Calculated properties

Zr_Ti substitutional defect in amorphous Ti<sub>42</sub>Si<sub>8</sub>N<sub>50</sub>, mean over sites | PBEsol on r²SCAN geometries (remark: not checked against measurements; a learned potential made the glass; other atoms move most in some hops; sites were chosen for an easy hop of the host's atom) | excess activation energy of vacancy-mediated hopping over Ti's own (hop barrier difference less vacancy binding): -0.22 eV